Compound  Symmetry  Theory  Density of states within about 0.2 eV of the Fermi energy [states/eV per atom]  Near-EF spin polarization [%]  Voigt–Reuss–Hill shear modulus [GPa]  Hill-averaged Young's modulus [GPa]  c11 [GPa]  c12 [GPa]
trigonal H6 Li1 Mn1 Tl2  P-3m1  LDA  0.319  -95.63  12.35  31.91  41.75  11.34